compound & space group & system & functional & calculated electronic band gap [eV] \\
\hline
PNO & Cc & +2% biaxial strain in the (001) plane & revTPSS & 5.3 \\